Calculated properties

DD-PBE0 on HSE06 geometries gives the Ni_Ti defect in anatase titanium dioxide in I41/amd (charge +1, spin 1/2, about Cs symmetry, nucleus: Ti with 6 O at 1.93 to 1.98 Å, 5.55 Å from the atom with the most spin) (remark: not checked against measurements; a lower, rearranged state exists) a ⁴⁷Ti QCC of 8.25 MHz.